DFT results

## NiCu2Al [P2/m]
DFT-PBEsol results
E_form: -0.25 eV/atom